Simulation summary

formula, symmetry, system, method, net spin moment of the cell [μB], largest spin moment on one atom [μB]
BaN6, No. 11, "Ge_N center (site 5 of 6), 1 in 48", HLE16, 1, 0.747